PdTiTeO₆ (P3̄1c, #163) by r²SCAN => in-plane (ab) electron effective mass 7.4 m₀, m_e* along c 24 m₀
RbUBr₅ (C2/c, #15) by r2SCAN+U => effective mass of electrons along the crystallographic a axis 19 m₀, electron effective mass along the b axis 41 m₀
Na₂AmO₂(BO₃) (Cmcm, #63) by r²SCAN => electron effective mass along the b axis 6.4 m₀, effective mass of electrons along the crystallographic a axis 17 m₀
CsLiTiO3 (Cmcm) by r²SCAN => m_e* along c 1.0 m₀, effective mass of electrons along the crystallographic a axis 2.1 m₀, electron effective mass along the b axis 45 m₀
CsNa2BiCl6 (R3) by r2SCAN+rVV10 => in-plane (ab) electron effective mass 1.0 m₀, m_e* along c 2.1 m₀
C₁₄H₁₈O₁₀S₂ (P1̄, #2) by r2SCAN+rVV10 => electron effective mass in a direction tilted 7 degrees from the perpendicular to the ab plane 6.1 m₀, electron effective mass along the b axis 11 m₀
Rb₂BiWO₄(PO₄) (Ibca, #73) by r²SCAN => effective mass of electrons along the crystallographic a axis 1.4 m₀, electron effective mass along the b axis 2.0 m₀, m_e* along c 47 m₀
Li5Ni3Ti2O10 (P-1) by r2SCAN+U => conduction-band effective mass at 21° from [110] 1.5 m₀, conduction-band effective mass at 11° from [11̄1] 3.3 m₀, conduction-band effective mass at 25° from [011] 35 m₀
K₂Na₄Ge₂O₇ (P2₁, #4) by r²SCAN => electron effective mass along the b axis 0.42 m₀, conduction-band effective mass at 6° from [101] 0.45 m₀, conduction-band effective mass at 6° from [101̄] 0.46 m₀
BaBi₂SnS₆ (R3, #146) by r2SCAN+rVV10 => in-plane (ab) electron effective mass 1.2 m₀, m_e* along c 1.1 m₀
KZnInCl₄ (P2₁/m, #11) by r2SCAN+rVV10 => effective electron mass m*_e (∥ [101̄]) 0.49 m₀, conduction-band effective mass at 18° from [101] 0.88 m₀, electron effective mass along the b axis 1.1 m₀
KLiCeSe₃ (P2₁/m, #11) by r2SCAN+rVV10 => electron effective mass along the b axis 30 m₀
MgCdTe₂ (Pm, #6) by r2SCAN+rVV10 => electron effective mass along the b axis 0.13 m₀, m_e* along c 0.14 m₀, effective electron mass along a* 0.25 m₀
Sr₃B₂S₆ (C2/m, #12) by r²SCAN => electron effective mass along the b axis 0.71 m₀, conduction-band effective mass at 27° from [101] 1.0 m₀, effective electron mass m*_e (∥ [101̄]) 2.8 m₀
SrTeF6 (C2/m) by r²SCAN => electron effective mass in a direction tilted 20 degrees from the perpendicular to the ab plane 1.8 m₀, electron effective mass along the b axis 2.7 m₀, electron effective mass along a direction 20° from [100] 7.7 m₀
Cs₂B₂S₇ (C2/c, #15) by r2SCAN+rVV10 => electron eff. mass (14° off the (100) normal) 0.44 m₀, electron effective mass in a direction tilted 14 degrees from the c axis 8.1 m₀, electron effective mass along the b axis 12 m₀
Ba₂PdPtO₆ (P3̄m1, #164) by r²SCAN => in-plane (ab) electron effective mass 1.9 m₀, m_e* along c 2.1 m₀
CsTl₃Se₂ (C2/m, #12) by r2SCAN+rVV10 => electron effective mass in a direction tilted 7 degrees from the c axis 0.31 m₀, electron eff. mass (7° off the (100) normal) 0.49 m₀, electron effective mass along the b axis 0.51 m₀
CuV4O11 (Cm) by r²SCAN => electron effective mass in a direction tilted 3 degrees from the c axis 5.1 m₀, electron eff. mass (3° off the (100) normal) 9.3 m₀, electron effective mass along the b axis 12 m₀
Sr₃Lu₄O₉ (R32, #155) by r²SCAN => in-plane (ab) electron effective mass 0.52 m₀, m_e* along c 0.45 m₀
SrNiSi₂O₆ (C2/c, #15) by r2SCAN+U => effective mass of electrons along the crystallographic a axis 48 m₀
CaLa₂TiO₆ (P2₁/c, #14) by r²SCAN => electron effective mass along the b axis 1.8 m₀, electron effective mass in a direction tilted 11 degrees from the c axis 2.7 m₀, electron eff. mass (11° off the (100) normal) 3.5 m₀
MgZnNiTi3O9 (P3) by r2SCAN+U => in-plane (ab) electron effective mass 6.3 m₀
K₃Np(PO₄)₂ (P2₁/m, #11) by r²SCAN => electron effective mass along the b axis 8.7 m₀